Simulation summary

formula	symmetry	case	functional	DOS near E_F (about ±0.4 eV) [states/eV per atom]
ordered In0.5Ga0.5Sb	C222, No. 21	Hg-on-In substitution (Hg_In), on 1 of 8 sublattice sites	LAK	0.357